First-principles data

## Sc2MnC2 (space group C2/m)
DFT (PBEsol) results
remark: doubtful: two programs disagree under PBEsol
reflectance at 589 nm: 43.14 %
589 nm extinction coefficient: 2.263

## ZnPdCs2Br6 (space group I4/mmm)
DFT (r2SCAN) results
median energy of optical transitions: 6.259 eV

## AgCaTe2 (space group P4/mmm)
WC results
elastic stiffness c44: -0.86 GPa

## Ag4CuCo3 (space group P4/mmm)
DFT (r2SCAN) results
atomic volume: 14.5 Å3/atom